Computed values

Calculations on α-Ta2C in P-3m1 (+2% uniaxial strain along [0001]) with DFT-PBEsol yield an electronic density of states near the Fermi level (within about 0.2 eV) of 0.227 states/eV per atom, a ρ0λ averaged over transport directions of 24.60 10⁻¹⁶ Ω m², an ab-plane ρ × λ of 26.09 10⁻¹⁶ Ω m², a c-axis resistivity–mean free path product of 22.08 10⁻¹⁶ Ω m², an energy relative to the unstrained structure of 7.539 meV/atom and a σ_uniaxial (tensile > 0) of 8.564 GPa.